Computed values

At the HSE06 hybrid DFT level, NaHSeO4 [P2_1/c, no. 14] shows a computed bandgap of 5.84 eV.
At the HSE06 hybrid DFT level, RbK2Bi [P-6m2, no. 187] shows a computed bandgap of 0.42 eV.
According to HSE06 hybrid DFT, CdNpO2(TeO3)2 [C2/m, no. 12] has a computed bandgap of 3.34 eV.
According to HSE06 hybrid DFT, C3H7KN8O4 [P-1] has a computed bandgap of 4.29 eV.
According to r2SCAN meta-GGA, Sr2CaLa [P4mm, no. 99] has a computed bandgap of 0.00 eV.
At the HSE06 hybrid DFT level, Li3MnFeO6 [C2, no. 5] shows a computed bandgap of 2.70 eV.
At the HSE06 hybrid DFT level, Sr2Mg3Bi4 [Cmce, no. 64] shows a computed bandgap of 0.00 eV.
According to HSE06 hybrid DFT, Cs6Br5Cl [C2/m, no. 12] has a computed bandgap of 5.61 eV.